Formula & Space group & System & Theory & Remark & Static permittivity & experiment \\
\hline
BaCaPd2O6 & Amm2 & - & r²SCAN+D3(BJ) & doubtful & 18 & - \\
HP-Bi₂O₃ & No. 159 & under biaxial strain of +1.6% in the (101̄0) plane, other dimensions fixed & GGA-PBEsol & - & 43 & unstrained Bi2O3 (P21/c): static permittivity 40 \\
scheelite-type SrMoO₄ & No. 88 & - & r²SCAN+D3(BJ)-ATM & - & 9 & static permittivity 9.49 (ceramic, microwave frequency) \\
2H-ScCuO₂ & - & uniaxial strain ∥ [0001]: +1% & GGA-PBEsol & - & 14 & - \\
tetragonal AlGa₂PAs₂ & No. 119 & uniaxial strain ∥ [100]: +1% & GGA-PBEsol & doubtful & 13 & - \\
trigonal BaSr₂Sb₂ & No. 164 & - & GGA-PBEsol & doubtful & 18 & - \\
monoclinic Sc₂TaNbO₈ & No. 3 & - & r²SCAN & - & 24 & - \\
Sr2SF2 & I4/mmm & - & r²SCAN & - & 12 & - \\
cubic Zr₃GeO₈ & No. 215 & - & GGA-PBEsol & - & 21 & - \\
orthorhombic Ge₂N₂O & No. 36 & uniaxial strain ∥ [010]: +1% & r²SCAN & - & 7 & - \\
orthorhombic PtSiS & No. 29 & under 15 GPa & GGA-PBEsol & - & 18 & - \\
rhombohedral Mg₂YSbO₆ & No. 148 & lattice fixed to that of Mg₂BiSbO₆ & GGA-PBEsol & - & 14 & - \\